Simulation summary

| Crystal | Case | Theory | Remark | Ionization energy [eV] |
|---|---|---|---|---|
| GaFeO2Cl2 | ultrathin sheet | PBE+U | doubtful | 7.51 |
| TlGaS2 | sheet, +1% biaxial strain in its plane | GGA-PBEsol | doubtful | 6.59 |
| SnSiS2Se2 | sheet, -1.2% biaxial strain in its plane | SCAN | doubtful | 5.76 |
| BiSbSe3 | ultrathin sheet, both in-plane lattice constants changed by +1.5% | GGA-PBEsol | - | 5.77 |
| ZnCdCl4 | ultrathin sheet | GGA-PBE | - | 7.88 |
| NiCoO4 | ultrathin sheet, uniaxially strained by +2% along a shortest lattice vector | r²SCAN | - | 8.26 |
| BiSbTe3 | ultrathin sheet, both in-plane lattice constants changed by +4.5% | GGA-PBEsol | - | 5.42 |
| InTe | sheet | HSE06@PBE | - | 5.78 |
| MnNiP2S6 | sheet | GGA-PBE | - | 5.30 |
| TiMo3S6Se2 | sheet, +3% biaxial strain in its plane | GGA-PBE | doubtful | 5.90 |
| CdTeMoO6 | ultrathin sheet, uniaxially strained in-plane by +3%, normal to a shortest lattice vector, remaining dimensions unchanged | PBE0@PBE | - | 9.34 |
| SnP2S6 | ultrathin sheet, both in-plane lattice constants changed by +2% | PBE+D3 | - | 6.55 |
| germanium selenide | ultrathin sheet, uniaxially strained by +1.5% along a shortest lattice vector | DFT-LDA | - | 4.52 |
| MoWTe4 | ultrathin sheet | GGA-PBE | - | 4.78 |
| BaSb2Te4 | ultrathin sheet, using the PbSb2Te4 cell parameters | GGA-PBEsol | - | 5.23 |
| BiSb3S6 | ultrathin sheet, both in-plane lattice constants changed by +0.8% | HSE | - | 6.11 |
| Sb2SeTe2 | ultrathin sheet | DFT-LDA | doubtful | 5.57 |
| CoPS4 | sheet | DFT-LDA | - | 5.65 |
| cobalt(II) chloride | ultrathin sheet, uniaxially strained in-plane by +2%, normal to a shortest lattice vector | PBE+U | - | 7.43 |
| GeCrTe3 | ultrathin sheet, both in-plane lattice constants changed by +1.6% | GGA-PBEsol | - | 5.08 |
| tungsten diselenide | ultrathin sheet | LAK | - | 5.27 |
| SnHfSeS3 | ultrathin sheet, uniaxial Δa/a_0 = +2% at fixed transverse dimensions, with a the shortest lattice vector | GGA-PBEsol | - | 6.27 |
| manganese phosphorus trisulfide | ultrathin sheet | GGA-PBE | not the ground state | 5.30 |
| SnSb2Te4 | ultrathin sheet | DFT-LDA | - | 4.98 |